{"compound": "four-coordinate vacancy with one Mg neighbor in the polar phase of HfO₂ at a relative chemical potential Δμ(O) of −3 eV", "method": "r2SCAN (Freysoldt)", "remark": "Fermi level 2 eV below the conduction edge", "ΔE_f [eV]": 2.56}